{"formula": "melt-quenched amorphous (In2O3)0.274(ZnO)0.382(SnO2)0.178(ZrO2)0.166", "xc": "r2SCAN meta-GGA", "remark": "a learned potential made the glass", "static dielectric constant": 16.5}
{"formula": "melt-quenched amorphous (Ta2O5)0.546(La2O3)0.306(GeO2)0.148", "xc": "r2SCAN meta-GGA", "remark": "a learned potential made the glass", "static dielectric constant": 18.2}
{"formula": "melt-quenched amorphous (In2O3)0.419(Ga2O3)0.291(SnO2)0.291", "xc": "r2SCAN meta-GGA", "remark": "a learned potential made the glass", "static dielectric constant": 14.0}
{"formula": "amorphous Zr53Ta47 oxide", "xc": "r2SCAN meta-GGA", "remark": "a learned potential made the glass", "static dielectric constant": 22.2}
{"formula": "melt-quenched amorphous (HfO2)0.87(Y2O3)0.13", "xc": "r2SCAN meta-GGA", "remark": "a learned potential made the glass", "static dielectric constant": 18.5}
{"formula": "melt-quenched amorphous (SiO2)0.705(CaO)0.259(K2O)0.036", "xc": "r2SCAN meta-GGA", "remark": "a learned potential made the glass", "static dielectric constant": 6.09}
{"formula": "amorphous Ta84Si16 oxide", "xc": "r2SCAN meta-GGA", "remark": "a learned potential made the glass", "static dielectric constant": 12.9}
{"formula": "amorphous Ga80Sn10In5W5 oxide", "xc": "r2SCAN meta-GGA", "remark": "a learned potential made the glass", "static dielectric constant": 11.9}
{"formula": "melt-quenched amorphous (Al2O3)0.622(TiO2)0.218(Ta2O5)0.059(ZrO2)0.101", "xc": "r2SCAN meta-GGA", "remark": "a learned potential made the glass", "static dielectric constant": 12.3}
{"formula": "amorphous Ta44Zr33Al23 oxide", "xc": "r2SCAN meta-GGA", "remark": "a learned potential made the glass", "static dielectric constant": 18.1}
{"formula": "amorphous Al54Ba25Si16Sr5 oxynitride with 12% N", "xc": "r2SCAN meta-GGA", "remark": "a learned potential made the glass", "static dielectric constant": 10.0}
{"formula": "melt-quenched amorphous As16Te36Se48", "xc": "r2SCAN meta-GGA", "remark": "a learned potential made the glass", "static dielectric constant": 16.8}
{"formula": "melt-quenched amorphous (Nb2O5)0.147(GeO2)0.153(Bi2O3)0.029(TeO2)0.671", "xc": "r2SCAN meta-GGA", "remark": "a learned potential made the glass", "static dielectric constant": 22.4}
{"formula": "melt-quenched amorphous (TiO2)0.93(Nb2O5)0.07", "xc": "r2SCAN meta-GGA", "remark": "a learned potential made the glass", "static dielectric constant": 30.6}
{"formula": "melt-quenched amorphous (Ta2O5)0.75(La2O3)0.25", "xc": "r2SCAN meta-GGA", "remark": "a learned potential made the glass", "static dielectric constant": 22.1}
{"formula": "melt-quenched amorphous Si0.4Al0.31Hf0.29O0.942N0.602", "xc": "r2SCAN meta-GGA", "remark": "a learned potential made the glass", "static dielectric constant": 11.5}
{"formula": "melt-quenched amorphous Ge20As50Se30 (at.%)", "xc": "r2SCAN meta-GGA", "remark": "a learned potential made the glass", "static dielectric constant": 13.7}
{"formula": "melt-quenched amorphous In11As28Se61", "xc": "r2SCAN meta-GGA", "remark": "a learned potential made the glass", "static dielectric constant": 14.8}
{"formula": "amorphous Si68Mg26P6 oxide", "xc": "r2SCAN meta-GGA", "remark": "a learned potential made the glass", "static dielectric constant": 5.36}
{"formula": "amorphous Hf40Zr31La29 oxide", "xc": "r2SCAN meta-GGA", "remark": "a learned potential made the glass", "static dielectric constant": 22.8}
{"formula": "melt-quenched amorphous Ga27As34Se39", "xc": "r2SCAN meta-GGA", "remark": "a learned potential made the glass", "static dielectric constant": 12.9}
{"formula": "melt-quenched amorphous (In2O3)0.422(ZnO)0.326(SnO2)0.193(Ga2O3)0.059", "xc": "r2SCAN meta-GGA", "remark": "a learned potential made the glass", "static dielectric constant": 15.0}
{"formula": "melt-quenched amorphous (ZrO2)0.974(Ta2O5)0.026", "xc": "r2SCAN meta-GGA", "remark": "a learned potential made the glass", "static dielectric constant": 25.7}
{"formula": "melt-quenched amorphous Ge47S53", "xc": "r2SCAN meta-GGA", "remark": "a learned potential made the glass", "static dielectric constant": 17.4}